According to DFT-r2SCAN, Ni3PtZr4 (Pmm2) has a reflectance at 450 nm of 50 %, a reflectance at 550 nm of 53 %, a reflectance at 633 nm of 54 % and a reflectance at 650 nm of 55 %.
At the DFT-r2SCAN level, BaCaGa3 (Cmcm) shows a reflectance at 450 nm of 40 %, a reflectance at 550 nm of 44 %, a reflectance at 633 nm of 49 % and a reflectance at 650 nm of 50 %.
At the DFT-r2SCAN level, La2PdSn8 (P4/mmm) shows a reflectance at 450 nm of 63 %, a reflectance at 550 nm of 71 %, a reflectance at 633 nm of 71 % and a reflectance at 650 nm of 73 %.
At the DFT-r2SCAN level, BiCa2Pd3 (R-3m) shows a reflectance at 450 nm of 53 %, a reflectance at 550 nm of 59 %, a reflectance at 633 nm of 62 % and a reflectance at 650 nm of 62 %.
According to DFT-r2SCAN, C4Er4Ni13 (Cmmm) has a reflectance at 450 nm of 49 %, a reflectance at 550 nm of 52 %, a reflectance at 633 nm of 54 % and a reflectance at 650 nm of 54 %.
According to DFT-r2SCAN, AuMg3Rh2Y3 (P-62m) has a reflectance at 450 nm of 59 %, a reflectance at 550 nm of 61 %, a reflectance at 633 nm of 56 % and a reflectance at 650 nm of 54 %.
At the r2SCAN+rVV10 level, La3P2Se (Immm) shows a reflectance at 450 nm of 28 %, a reflectance at 550 nm of 28 %, a reflectance at 633 nm of 26 % and a reflectance at 650 nm of 25 %.
At the DFT-r2SCAN level, AgGa4PtY2 (Amm2) shows a reflectance at 450 nm of 50 %, a reflectance at 550 nm of 53 %, a reflectance at 633 nm of 54 % and a reflectance at 650 nm of 55 %.
At the DFT-r2SCAN level, RhRuScY (P4mm) shows a reflectance at 450 nm of 37 %, a reflectance at 550 nm of 43 %, a reflectance at 633 nm of 50 % and a reflectance at 650 nm of 52 %.
At the r2SCAN+rVV10 level, Ba5La3Se8 (R-3m) shows a reflectance at 450 nm of 13 %, a reflectance at 550 nm of 7 %, a reflectance at 633 nm of 6 % and a reflectance at 650 nm of 6 %.
At the DFT-r2SCAN level, IrRh4Zn5 (P4/mmm) shows a reflectance at 450 nm of 49 %, a reflectance at 550 nm of 44 %, a reflectance at 633 nm of 44 % and a reflectance at 650 nm of 47 %.
At the DFT-r2SCAN level, Ag5Ga2Sr2 (P4/mmm) shows a reflectance at 450 nm of 61 %, a reflectance at 550 nm of 63 %, a reflectance at 633 nm of 60 % and a reflectance at 650 nm of 59 %.
At the DFT-r2SCAN level, Sc3P2S (P-3m1) shows a reflectance at 450 nm of 35 %, a reflectance at 550 nm of 31 %, a reflectance at 633 nm of 30 % and a reflectance at 650 nm of 29 %.
According to DFT-r2SCAN, Ga2La2YZn2 (R-3m) has a reflectance at 450 nm of 57 %, a reflectance at 550 nm of 64 %, a reflectance at 633 nm of 66 % and a reflectance at 650 nm of 66 %.
According to DFT-r2SCAN, PdYZn (Pnma) has a reflectance at 450 nm of 49 %, a reflectance at 550 nm of 55 %, a reflectance at 633 nm of 60 % and a reflectance at 650 nm of 62 %.
According to DFT-r2SCAN, Ir12P7Sc2 (P-6) has a reflectance at 450 nm of 48 %, a reflectance at 550 nm of 46 %, a reflectance at 633 nm of 45 % and a reflectance at 650 nm of 45 %.